Simulation summary

Calculations on CrHfNaTe$_4$ (Cm, No. 8) (AFM, alternating (001) planes) with GGA-PBEsol yield a largest spin moment on one atom of 2.984 μB and an energy relative to the ferromagnetic start of -4.20 meV per Cr atom.

Calculations on BaInNi$_4$O$_7$ (F$\bar{4}$3m, No. 216) (moments aligned ↑↑↓↓) with AM05 yield a largest spin moment on one atom of 1.214 μB and an energy relative to the parallel start of 46.52 meV per Ni atom.

Calculations on Ba4NiTaO8 (Cmmm) with B3PW91 yield a largest spin moment on one atom of 0.992 μB.

Calculations on Au$_2$Co$_2$O$_6$Te (C2/m, No. 12) (constrained to the Ag$_2$Co$_2$TeO$_6$ lattice) with r²SCAN yield a largest spin moment on one atom of 2.665 μB.